First-principles data

| compound | space group | functional | volume [Å³/atom] |
|---|---|---|---|
| CNNb$_2$Ta$_2$ | P3m1, No. 156 | BEEF-vdW | 13.9 |